Simulation summary

With r²SCAN on HSE06 geometries, we obtain for H in an interstitial position adjacent to H in an interstitial position (H_i–H_i) in rutile titania (charge +1, spin 1/2, about C1 symmetry, nucleus: Ti with 6 O at 1.87 to 2.03 Å, 2.87 Å from the atom with the most spin) (remark: not checked against measurements; this charge is never the stable one) a quadrupole coupling eQVzz/h of ⁴⁷Ti of 17.8 MHz.